We ran r2SCAN+rVV10 on a-(TiO₂)₀.₈₁(Nb₂O₅)₀.₁₀₇(Al₂O₃)₀.₀₈₃ (remark: a learned potential made the glass) and found that its electronic dielectric constant εel is 5.14 and its ε(0) is 27.6.
We ran r2SCAN+rVV10 on amorphous Al54Y24Si22 oxide (remark: a learned potential made the glass) and found that its electronic dielectric constant εel is 2.85 and its ε(0) is 9.31.